Computed values

[RPBE at r²SCAN's lattice] MgO, B-on-Mg substitution paired with a Ti-on-Mg substitution, charge +3, Cs symmetry, local vibrational mode: the 3rd highest of 4, mostly of atoms other than the defect's B (remark: its lab check passed, but had no case like this): harmonic wavenumber = 844 cm-1